According to MACE-MPA-0 (machine-learned potential), AlGaO2 [Imm2, orthorhombic] (remark: doubtful: the cell and its end members may not have kept one structure) has an enthalpy of mixing ΔH_mix from the Immm end members GaO and AlO of -39.82 meV per atom.